DFT results

## Au$_{5}$SiSb (P4/mmm, #123)
MACE-MPA-0 (machine-learned potential) results
elastic constant C44: 11.34 GPa
Poisson's ratio (Hill average): 0.444
longitudinal speed of sound in a polycrystal: 2.906 km/s
transverse speed of sound in a polycrystal: 0.922 km/s
elastic Debye temperature: 116.5 K